1. free pair of neutral selenium and yttrium atoms, lowest electronic state found, classical scattering by the repulsive part of the potential, by centre-of-mass energy: scalar-relativistic PBE0 (remark: not checked against measurements) momentum-transfer cross section (at 100 eV) 4.71 Å², momentum-transfer cross section (at 300 eV) 2.85 Å², momentum-transfer cross section (at 1000 eV) 1.49 Å², momentum-transfer cross section (at 3000 eV) 0.794 Å²
2. reaction Ni(CH2CHCH2)(Cp)* → Ni(cyclo[CCHCHCHCH])(CH2CHCH2)* + H* on Al/Ni-terminated NiAl(110): optB88-vdW//rev-vdW-DF2 (remark: the same calculation in rev-vdW-DF2 missed its lab check) activation barrier from the adsorbed reactant 0.89 eV, energy of the transition state relative to the gas-phase reactant 0.20 eV
3. Al (Fm-3m), V on Al's site at the coherent twin boundary on (111): DFT-r2SCAN (remark: not checked against measurements; the reference site may not be converged) segregation energy (on the site nearest the fault plane, negative if bound) 0.020 eV
4. gas-phase dissociation SnMe(NH2) → SnMe + NH2: B2GP-PLYP-D3(BJ)//ωB97X-D3(BJ) (remark: not checked against measurements) bond dissociation energy at 0 K 3.24 eV
5. bare Co(0001), inhibitor layer of ethanol (bound by EtOH → C2H5O* + ½ H2), 1.47 nm² cell, 0.7 molecules per nm²: r²SCAN+rVV10 mean length of the O-Co bonds to the surface 1.97 Å, mean Bader charge of a molecule's largest adsorbed fragment -0.57 e, change in the cell's dipole moment from the uninhibited surface (positive if its positive end points outward) 0.40 e Å
6. molybdenum in place of an tantalum atom in amorphous Ta75Si25, mean over sites: RPBE on r²SCAN geometries (remark: not checked against measurements; a learned potential made the glass) substitution energy (against bulk Mo and bulk Ta) -0.13 eV
7. gaseous AuMe3(PMe3), name: trimethyl(trimethylphosphine)gold: ωB97M-V without VV10//ωB97X-D3(BJ) (remark: not checked against measurements) mean static electronic polarizability 21.9 Å³
8. surface reaction cyclo[CH(O)CHCHCHCH](ads) → Cp(ads) + O(ads) on Ru(10-15): harmonic transition-state theory on r²SCAN+rVV10//rev-vdW-DF2 (remark: the same calculation in rev-vdW-DF2 missed its lab check on barriers) log10 of the forward rate constant in s⁻¹ (200 °C) 11.4, log10 of the forward rate constant in s⁻¹ (300 °C) 11.7, log10 of the forward rate constant in s⁻¹ (400 °C) 11.8, log10 of the backward rate constant in s⁻¹ (300 °C, per site at unit coverages) -3.0
9. bare W(110) surface, reaction Hf(NMe2)4 → C8H23HfN4* + H* (by C-H scission; Hf(NMe2)4 = tetrakis(dimethylamido)hafnium) at a full inhibitor layer of hexanethiol (bound by HexSH → C6H13S* + ½ H2; 6.1 per nm²), less one molecule per cell,, 1.48 nm² cell, gas at 10 Pa: transition-state theory on r²SCAN+rVV10 (remark: not checked against measurements; from a constrained structure, not a true saddle; the final products' energy is unknown; the inhibitors move aside, over an unknown barrier; the reference layer relaxed to a lower form; with estimated vibrations) log10 of the net rate per site in s⁻¹, ignoring competing reactions (150 °C) -64.5, log10 of the net rate per site in s⁻¹, ignoring competing reactions (250 °C) -53.5, log10 of the net rate per site in s⁻¹, ignoring competing reactions (350 °C) -46.0
10. rock-salt SnSb (Fm-3m), r2SCAN structure: r²SCAN + Boltzmann transport with a constant relaxation time (remark: this method missed its lab check on Hall coefficients for a constant mean free path; without dispersion, so weakly bound layers or chains may lie too far apart) ordinary weak-field Hall coefficient at 295 K (negative if electron-like) -1.79 ×10⁻¹⁰ m³/C
11. gaseous GeH2(OH)2, name: dihydroxygermane: PBE0-D3(BJ)//ωB97X-D3(BJ) (remark: not checked against measurements) vertical ionization energy 11.03 eV, adiabatic ionization energy 10.38 eV
12. the reaction N2H4* → 2 NH2* on Ir(111) precovered with 1.9 (MeCp) per nm², 1.61 nm² cell: rev-vdW-DF2 (remark: this method missed its lab check on clean surfaces' barriers) activation barrier from the adsorbed reactant 0.30 eV, reverse activation barrier from the separately adsorbed products 1.35 eV
13. gaseous La(vinyl)Cl2, name: dichloro(vinyl)lanthanum: ωB97X-D3(BJ) La-C distance (center to ligand) 2.431 Å, La-Cl distance (center to ligand) 2.613 Å, C-La-Cl angle 115 degrees, Cl-La-Cl angle 122 degrees
14. freestanding (110)-oriented HfO2 thin film 8 cation layers thick, cut from the ferroelectric orthorhombic Pca2_1 phase, polar axis c, with 2 H2O taken up on each face per 36 Å² cell: r²SCAN on r²SCAN+rVV10 geometries (remark: not checked against measurements) energy relative to the bulk monoclinic (P21/c) phase and free H2O at 0 K 84.4 meV per cation, energy of the crystal that it was cut from relative to the bulk monoclinic (P21/c) phase 61.7 meV per cation
15. bare Mo(110), Cl atom (bonded to Si, and to Mo of the surface; one of 3 alike) of intact adsorbed SiHCl3, coverage 0.89 per nm²: PBEsol ΔSCF on r²SCAN+rVV10 geometries (remark: not checked against measurements; at best metastable, as a reacted form is lower) core-level Cl 2p3/2 binding-energy shift (relative to Cl bonded to Si in gaseous SiHCl3, after adding the adsorbate-free surface's work function) -1.07 eV
16. Σ67 (337)[1-10] symmetric tilt grain boundary in rock-salt ZrN: DFT-PBEsol (remark: not checked against measurements; a lower structure may exist; may depend on the cell's size) work of separation 2.80 J/m²
17. the gas-phase reaction SnMe4 + HF → SnMe3F + CH4: PBE0-D3(BJ) (remark: not checked against measurements; the barrier from the reactants' complex may be much higher) activation enthalpy at 298 K (one step, from separated reactants) 78.8 kJ/mol, activation entropy at 298 K and 1 bar (one step, from separated reactants) -130 J/(mol K)
18. amorphous mixed oxide of indium, gallium and zinc in the atomic proportions 4:1:1, Ga atom (bonded to 4 O at 1.81 to 1.88 Å) (the higher in coupling of 2 such), defect-free, quenched sample 2: DFT-r2SCAN (remark: such values missed their lab check; a learned potential made the glass) quadrupole coupling C_Q of ⁷¹Ga 14.4 MHz, field-gradient asymmetry η 0.84
19. NiSi (Pnma), P atom occupying a Si lattice site: r²SCAN + defect scattering theory (remark: not checked against measurements) residual resistivity in the dilute limit (averaged over directions) 2.47 μΩ cm per at.%, residual resistivity in the dilute limit (along a) 1.95 μΩ cm per at.%, residual resistivity in the dilute limit (along b) 2.69 μΩ cm per at.%, residual resistivity in the dilute limit (along c) 2.78 μΩ cm per at.%
20. gas-phase reaction Pt(PF3)3 → Pt(PF3)2 + PF3: a collision-limit estimate on r²SCAN-D4//PBE0-D3(BJ) (remark: not checked against measurements) log10 of an upper bound on the high-pressure rate constant in s⁻¹ (200 °C) 2.4, log10 of an upper bound on the high-pressure rate constant in s⁻¹ (300 °C) 5.2, log10 of an upper bound on the high-pressure rate constant in s⁻¹ (400 °C) 7.2
21. bixbyite-structure In2O3(111) surface hydroxylated with 3.4 bridge-bonded OH per nm², reaction O-ZnEt* + H2O → O-Zn(OH)* + C2H6 (co-reactant's ligand exchange; following O-H* + ZnEt2 → O-ZnEt* + C2H6; the grafted Zn is bonded to one O and one OH of the surface), 1.78 nm² cell: HSE06-D3(BJ)//r²SCAN+rVV10 (remark: r2SCAN+rVV10 missed its lab check on barriers) activation barrier (from the adsorbed state) 1.37 eV, transition-state energy (relative to the separated reactants) 0.35 eV, reverse barrier (from the adsorbed products) 1.04 eV
22. β-Si3N4, C–P defect pair (C_{Si}–P_{Si}), charge 0, spin 1/2, about C1 symmetry, nucleus: Si with 4 N at 1.73 to 1.77 Å, 3.0 Å from the atom with the most spin: DD-PBE0 on HSE06 geometries (remark: the isotropic part lacks core polarization) isotropic ²⁹Si hyperfine coupling a -73.0 MHz, axial ²⁹Si hyperfine coupling b (A∥ = a + 2b) -4.02 MHz
23. (010) surface of fluorinated β-Ga2O3, 11.6 F atoms/nm², ligand transfer F* + SiCl4 → Cl* + SiFCl3, which hands Cl to a top Ga atom (originally bonded to 3 F and 2 O; already with 1 Cl in place of as many F), 1.37 nm² cell: transition-state theory on RPBE//r²SCAN+rVV10 (remark: r2SCAN+rVV10 missed its lab check on barriers; a lower path may exist; the surface is metastable, as it has a lower form) log10 of the rate of crossing the barrier in s⁻¹ (from the gas at 1 Torr, per free site, 150 °C) -20.7, log10 of the rate of crossing the barrier in s⁻¹ (from the gas at 1 Torr, per free site, 250 °C) -16.5, log10 of the rate of crossing the barrier in s⁻¹ (from the gas at 1 Torr, per free site, 350 °C) -13.6
24. surface reaction TaCl5* + SiCl3* ⟶ TaCl4* + SiCl4* on the Si-terminated TaSi2(10-12) slab: harmonic transition-state theory on rev-vdW-DF2 (remark: this method missed its lab check on barriers; the surface itself rearranges; the barrier may be far too high, as the path may not begin at the reactant's lowest pose; further bonds break past the saddle) log10 of the forward rate constant in s⁻¹ (200 °C, per site at unit coverages) -4.6, log10 of the forward rate constant in s⁻¹ (300 °C, per site at unit coverages) -1.7, log10 of the forward rate constant in s⁻¹ (400 °C, per site at unit coverages) 0.4, log10 of the backward rate constant in s⁻¹ (300 °C, per site at unit coverages) 3.0
25. GeH2(OH)-SGeH3 + H2O2 reaction in water (Ge–S bond oxidation, cluster model of GeS2), 3 further explicit waters, etchant at 1 mol/L, multistep oxidation: ωB97M-V/C-PCM//B3LYP-D4 (remark: this method missed its lab check) Gibbs energy of the reactant complex relative to the separated reactants (25 °C) 28.3 kJ/mol, Gibbs energy of the first intermediate relative to the separated reactants (with the bond whole after the oxidant has split, 25 °C) -57.9 kJ/mol, Gibbs energy of the second transition state relative to the separated reactants (2 H transfers, 25 °C) -56.7 kJ/mol, Gibbs energy of the second intermediate relative to the separated reactants (with the bond whole after the oxidant has split, 25 °C) -98.3 kJ/mol, Gibbs energy of the third intermediate relative to the separated reactants (adduct after the oxidant has split, 25 °C) -92.9 kJ/mol, Gibbs energy of the fourth transition state relative to the separated reactants (Ge-S breaks and H transfer, 25 °C) -76.6 kJ/mol
26. alpha-Al2O3, O–O defect pair (O_{i}–O_{i}), charge -2: DFT-r2SCAN (remark: such values missed their lab check, which had only other elements) initial-state Al 2p binding-energy shift from the perfect crystal (one atom 3.3 Å from the defect's centre) -0.47 eV
27. aqueous [Ni(CH4N2S)(H2O)5]²⁺ ion, octahedral, triplet, ligand bound by 1 S; ligand, in any protonation state: thiourea: B3LYP-D4/C-PCM with no outer waters O-H bond length of the most positive H 0.972 Å, zero-point energy 491.0 kJ/mol, coordination number of Ni 6
28. gaseous SnCl3(NSi2H6), name: trichloro(disilylamido)tin: r²SCAN-D4//ωB97X-D3(BJ) (remark: not checked against measurements; the ion is at best metastable) adiabatic ionization energy 9.09 eV
29. bond scission in a free BH2(CO) molecule to form BH2 and CO: r²SCAN-D4//ωB97X-D3(BJ) (remark: not checked against measurements) bond dissociation energy at 0 K 2.61 eV
30. oxygen vacancy in amorphous In–Ga–Zn–O (In:Ga:Zn = 10:1:1), Fermi level at the conduction band minimum, against ½O2: HISS (remark: a learned potential made the glass; not checked against measurements) standard deviation over sites of the formation energy (charge +2) 0.72 eV
31. extra Ca atom in H-free amorphous silicon oxycarbide with 9% C, charge 0, mean over cells' lowest sites: DFT-r2SCAN (remark: the glass is a bond-switching model) Bader charge of Ca 1.62 e, net spin moment 0 μB
32. initially bare Si(100), with buckled dimers (p(2×2)), then modified (added H: 5.1 per nm²), recoil ejection of SiH from the surface, kick along the outward normal to the group SiH as a whole, which has 3 Si-Si bonds to the surface and whose Si lies 1.39 Å below the highest atom, 1.18 nm² cell at 0 K: DFT-r2SCAN mean length of its Si-Si bonds to the surface (before the kick) 2.37 Å, Si-H bond length within the group (before the kick) 1.49 Å, total Bader charge of the group (before the kick) 0.10 e